Computed values

* NaPdTeO6 (P-31c): r²SCAN computed E_gap 0.00 eV
* HgInAlTe2Se2 (P1): HSE computed E_gap 1.66 eV
* Cl6CsPbPd (C2): HSE computed E_gap 2.03 eV
* Zr3TiTe4 (Pmn21): HSE computed E_gap 0.00 eV